* BaCaGeS4 (P21/m), Br substituting for S (site 1 of 3), 1 in 16: r2SCAN ΔE_sub 0.61 eV